- AlN, substitutional C impurity at the N site, net magnetization 0 μB (q = +3), 1 μB (q = +2): DD-r²SCAN (remark: one charge is never the lowest (negative U); a lower electronic state was found; the spin is unsure; such values missed their lab check) classical (Franck-Condon) emission energy for radiative electron capture at charge +3 4.29 eV, vertical absorption energy for exciting a valence band electron to the defect at charge +3 2.36 eV
- sapphire (Al2O3), substitutional Br impurity at the O site, μ_tot(q = +2) = 1 μB, μ_tot(q = +1) = 0 μB, q = +2 in a metastable atomic configuration: HISS (remark: one charge is never the lowest (negative U); such values missed their lab check) classical (Franck-Condon) emission energy for radiative electron capture at charge +2 6.25 eV, vertical absorption energy for exciting a valence band electron to the defect at charge +2 3.19 eV
- 4H-SiC (space group P63mc), B on Si's site next to a vacancy of Si, on the hexagonal site of Si and the hexagonal site of Si, net spin 2 μB at charge -1 and 3 μB at charge -2, in a metastable form at charge -1: DD-r²SCAN (remark: may be a broken-symmetry spin state; the spin is unsure; the pair isn't bound at some charges; such values missed their lab check) classical (Franck-Condon) emission energy for radiative electron capture at charge -1 1.33 eV, E_abs for electron photoemission to the conduction band from q = -2 (vertical) 1.81 eV, vertical PL energy, valence band hole captured by the defect at q = -2 1.69 eV, vertical absorption energy for exciting a valence band electron to the defect at charge -1 2.18 eV
- monoclinic HfO2 (space group P21/c), C on O's site next to interstitial H, on the O site with 3 Hf neighbours at a mean 2.08 Å, net spin 0 μB at charge +3 and 1 μB at charge +2, in a metastable form at charge +2: HSE06 (remark: it has rearranged away from the named sites; one charge is never the lowest (negative U); the host also self-traps holes; such energies were too low in their lab check) vertical PL energy, valence band hole captured by the defect at q = +2 3.39 eV